Computed values

With r2SCAN, we obtain for an O atom (bonded to 4 In at 2.14 to 2.22 Å) in a-InGaZnO₄ at a low density of 5.24 g/cm³ (no defects, quench #6) (remark: such values missed their lab check; a learned potential made the glass; the sign means little, as η is near 1) a quadrupole coupling C_Q of ¹⁷O of 1.81 MHz and a field-gradient asymmetry η of 0.90.
With DLPNO-CCSD(T)/CBS//B3LYP-D4 plus ωB97M-V/SMD solvation, we obtain for the transformation of H₂O₂ plus GeH₂(OH)(SiH₃) into H₂O plus GeH(OH)₂(SiH₃) under aqueous conditions (1 mol dm⁻³ in pure water, undissociated forms, no explicit solvent) (remark: checked against only a few measurements) a Gibbs energy of reaction at 25 °C of -385.5 kJ/mol.
With r2SCAN, we obtain for carbon incorporated on the oxygen sublattice in tetragonal lead(II) titanate [P4mm] (Wyckoff position 2c, coordinated by 2 Ti at an average distance of 1.97 Å) a Bader charge of the C atom (defect charge +4) of 1.15 e and a Bader charge of the C atom (defect charge -2) of -1.57 e.
Calculations on gaseous TiI2⁺ (doublet, cation of: titanium diiodide) with ωB97X-D3(BJ) yield a Ti-I distance (center to ligand) of 2.450 Å and a I-Ti-I angle of 118 degrees.